Calculated properties

reaction Ir(CO)(g) + e⁻ → Ir⁺(g) + CO(g) + 2e⁻ | r²SCAN-D4//ωB97X-D3(BJ) (remark: not checked against measurements; a ground state's spin is unsure) | thermochemical threshold at 0 K: 11.98 eV
gas-phase dissociative ionization e⁻ + Sn(NMe2)4 → Sn(NMe2)3⁺ + NMe2 + 2 e⁻ | PBE0-D3(BJ)//ωB97X-D3(BJ) (remark: not checked against measurements) | thermochemical threshold at 0 K: 8.50 eV
gas-phase dissociative ionization e⁻ + SiMe2Ph → SiMe2 + Ph⁺ + 2 e⁻ | PBE0-D3(BJ)//ωB97X-D3(BJ) (remark: not checked against measurements) | thermochemical threshold at 0 K: 11.57 eV
the gas-phase dissociative ionization e⁻ + HfCp(NH2)3 → Hf(NH2)3 + Cp⁺ + 2 e⁻ | ωB97M-V//ωB97X-D3(BJ) (remark: not checked against measurements) | thermochemical threshold at 0 K: 12.72 eV
gas-phase ion-pair formation e⁻ + ZnMe(OSiMe3) → Zn(OSiMe3)⁺ (rearranged) + CH3⁻ + e⁻ | PBE0-D3(BJ)//ωB97X-D3(BJ) (remark: not checked against measurements) | thermochemical threshold at 0 K: 9.35 eV
gas-phase ion-pair formation e⁻ + SiEtCl → SiEt⁺ + Cl⁻ + e⁻ | CCSD(T)//ωB97X-D3(BJ) (remark: not checked against measurements) | thermochemical threshold at 0 K: 7.81 eV
the gas-phase dissociative ionization e⁻ + WO2I → WO2 + I⁺ + 2 e⁻ | r²SCAN-D4//ωB97X-D3(BJ) (remark: not checked against measurements; includes a large, rough spin-orbit shift) | thermochemical threshold at 0 K: 13.95 eV
dissociation of an isolated Ta(SiH3)Cl4 molecule into Ta(SiH3)Cl3 and Cl⁻ upon capture of a free electron | PBE0-D3(BJ)//ωB97X-D3(BJ) (remark: not checked against measurements) | thermochemical threshold at 0 K: 0.36 eV
RuClBr⁺ formation from gas-phase RuCl2Br (e⁻ + RuCl2Br → RuClBr⁺ + Cl + 2e⁻) | CCSD(T)//ωB97X-D3(BJ) (remark: not checked against measurements) | thermochemical threshold at 0 K: 11.99 eV
dissociative electron attachment to gas-phase ZrO2 yielding ZrO⁻ + O | r²SCAN-D4//ωB97X-D3(BJ) (remark: not checked against measurements) | thermochemical threshold at 0 K: 5.55 eV
dissociative electron attachment to gas-phase Ni(allyl) yielding allyl⁻ and Ni | B2GP-PLYP-D3(BJ)//ωB97X-D3(BJ) (remark: not checked against measurements) | thermochemical threshold at 0 K: 1.45 eV
gas-phase electron-impact dissociative ionization Co(OH) + e⁻ → OH⁺ + Co + 2e⁻ | r²SCAN-D4//ωB97X-D3(BJ) (remark: not checked against measurements) | thermochemical threshold at 0 K: 16.58 eV